DFT results

DFT (r2SCAN) run on Nb2Cr2CN (010) surface (space group P2_1/m), thickness t = 7.6 Å (remark: doubtful) finished: workfunction = 3.94 eV
DFT (r2SCAN) run on NaLi4ReO6 (space group C2) finished: me* = 1.93 mₑ
DFT (PBEsol) run on Ir2RuFe6Ni3 (space group Cmmm) finished: largest local magnetic moment (spin contribution) = 2.374 μB
DFT (PBE) run on GeSi2N4 (space group P21/m), (010) surface, 7.5 Å film finished: average distance from each atom to its closest neighbor = 1.723 angstrom, geometric slab thickness excluding atomic radii = 6.575 angstrom, closest atom–atom distance = 1.620 angstrom
DFT (r2SCAN) run on CaNiH3 (space group Pm-3m) (remark: doubtful) finished: DOS within ~0.4 eV of EF = 0.188 states/eV per atom
PET-MAD-S 1.6 (machine-learned potential) run on β-LiAsSe2 finished: E_f = -0.64 eV atom⁻¹
PET-OMat-S (machine-learned potential) run on NiCuAl2 (010) surface (space group Cm), thickness t = 4.4 Å finished: surface energy σ = 1.71 J/m2
DFT (PBE) run on YSc3Al2N6 (space group P3m1), neutral vacant Y site (Va(Y)), 48-atom supercell, referenced to the pure elements finished: defect formation energy = 6.95 eV